Task: estimate the HSE06 result for the rubidium sodium magnesium chloride RbNaMgCl4 [P2_1/m].
Answer: computed band gap 6.27 eV

Task: estimate the r2SCAN result for the scandium magnesium indium nitride Sc2MgInN [P4/mmm].
Answer: colour CIELAB (L*) 73, colour CIELAB (a*) -3, colour CIELAB (b*) 0.00 and colour CIELAB (C*) 3

Q: What does r²SCAN+U+rVV10 give for the zinc manganese chloride Zn2MnCl6 [C2/c]?
A: The electron mass (at 9° from the normal to the bc plane) is 0.42 m_e, the electron mass (along b) is 0.53 m_e and the electron mass (at 9° from c) is 0.60 m_e.

Q: What does r2SCAN give for the Ce-Mg-Zn compound CeMgZn2 [Fm-3m]?
A: The states at the Fermi level is 0.70 per eV per atom.